Formula	Symmetry	System	Method	Remark	Result
Ta6AgAu3	Amm2	-	EAM (force field)	doubtful: it relaxed to a cell whose proportions differ from the given one's by over 8%	transverse acoustic velocity v$_T$ in polycrystalline form 1.653 km/s; Debye temperature from elastic constants 210.7 K
cubic Pt$_7$Al	Fm$\bar{3}$m	Hg$_\text{Al}$ defect, site fraction 1/4	r2SCAN	-	substitutional energy 2.38 eV
trigonal CaAg$_2$S$_2$	P$\bar{3}$m1	-	HISS	-	calculated band-gap energy 2.35 eV
rhombohedral AgVF$_6$	R$\bar{3}$	Hg$_\text{Ag}$ defect, site fraction 1/4	PBEsol	-	net spin magnetisation per cell 1 Bohr magnetons; maximum spin magnetic moment on a single atom 0.267 Bohr magnetons